Computed values

Compound; Symmetry; Case; Method; Volume per atom [Å3/atom]
WHfN2; P-6m2, no. 187; -; DFT (PBEsol); 10.6
RuAs4; P21/c, no. 14; -; DFT (PBE); 19.3
NbTiSr2O6; P4/mmm, no. 123; -; DFT (PBE); 13.0
CrCo4SrO7; Cmc21, no. 36; -; PBE+U; 12.3
HgCsIBr2; P4/mmm, no. 123; -; PET-OMAD-S (machine-learned potential); 36.4
GaAlN2; P3m1, no. 156; -3% biaxial strain in the (11-20) plane; DFT (r2SCAN); 10.5
SnPbSb2; R3m, no. 160; -; PET-OMAD-S+D3(BJ) (machine-learned potential); 37.8
SnSiO4; C2; -1.5% biaxial strain in the (100) plane; DFT (PBE); 18.3